{"formula": "MoO₆W", "sg": "Pmm2", "xc": "PBEsol", "remark": "without LO-TO splitting", "top optical phonon [cm-1]": 959}
{"formula": "Se₇TeV₃W", "sg": "P3m1", "case": "on the lattice of WMo3Se7Te", "xc": "LDA", "net moment [μB/atom]": 0.17}